First-principles data

Crystal  Space group  Method  Bulk modulus B [GPa]
V6Rh27Cd17Zn12Ge  No. 42  DFT-r2SCAN  122